DFT (r2SCAN) gives Pb<sub>3</sub>SeSI<sub>2</sub> (space group P2/m, #10) (2 + 2 superlattice) an electron effective mass m* of 0.41 m_e.
N12 gives Zn2PN3 (space group Cmc21) an electron effective mass m* of 0.35 m_e.
DFT-PBEsol gives KCuC<sub>2</sub> (space group P4<sub>2</sub>/mmc, #131) an electron effective mass m* of 0.37 m_e.
DFT (r2SCAN) gives Li2Lu2Pd2SiGe (space group P3m1) (3 + 3 superlattice) an electron effective mass m* of 0.34 m_e.
DFT-PBEsol gives CuBSeS (space group I2<sub>1</sub>2<sub>1</sub>2<sub>1</sub>, #24) (1 + 1 superlattice) (remark: doubtful) an electron effective mass m* of 0.43 m_e.
In experiments on BP (F-43m), the electron mass is 0.67 m_e (zincblende, 300 K). GFN1-xTB (tight binding) gives cubic BP an electron effective mass m* of 0.52 m_e.
DFT (r2SCAN) gives Zn4S2SeTe (space group P-4m2) an electron effective mass m* of 0.16 m_e.
DFT (r2SCAN) predicts that CsAg<sub>2</sub>IBrCl (space group Pmmn, #59) (2 + 2 superlattice) has an electron effective mass m* of 0.38 m_e.
DFT-PBEsol predicts that MgCdAt<sub>4</sub> (space group P222<sub>1</sub>, #17) (2 + 2 superlattice) has an electron effective mass m* of 0.18 m_e.
DFT (r2SCAN) predicts that CsKNbVN<sub>4</sub> (space group Pmm2, #25) (2 + 2 superlattice) has an electron effective mass m* of 0.35 m_e.
r2SCAN+rVV10 gives MnWO4 (space group P2/c) (remark: not the ground state; doubtful) an electron effective mass m* of 2.46 m_e.
DFT-PBEsol gives YScTa<sub>2</sub>Ir<sub>4</sub>Sb<sub>4</sub> (space group P2<sub>1</sub>, #4) (2 + 2 superlattice) an electron effective mass m* of 0.63 m_e.
TASK gives CuAgP2N4 (space group P2221) (2 + 2 superlattice) an electron effective mass m* of 0.46 m_e.
DFT (LDA) predicts that Li<sub>2</sub>TaNbFe<sub>2</sub>Sn<sub>2</sub> (space group Pmn2<sub>1</sub>, #31) (2 + 2 superlattice) (remark: doubtful) has an electron effective mass m* of 0.48 m_e.
Experimentally, KTaO3 (Pm-3m) has an electron mass of 0.69 m_e (perovskite). DFT (r2SCAN) predicts that cubic KTaO<sub>3</sub> has an electron effective mass m* of 0.42 m_e.
DFT (r2SCAN) predicts that TlRbLi2TeSe (space group Pm) (4 + 4 superlattice) has an electron effective mass m* of 0.48 m_e.